First-principles data

- Ir3Zn7 (C2/m), (100) surface plane, 20.0 Å film: r2SCAN+SOC (remark: doubtful: it includes the strain energy of another functional's geometry) surface energy 1.8 J/m2
- Cs2CdTiO4 (I-4): DFT-PBEsol median optical transition energy E_med 7.680 eV